ZrSSe in P3m1, #156 / rev-vdW-DF2 / crystal density 4.711 g/cm3 / mean nearest-neighbor separation 2.608 Å / lattice parameter a 3.709 Å / unit cell dimension c 5.984 Å / average Zr-site bond length (6 nearest neighbors) 2.632 Å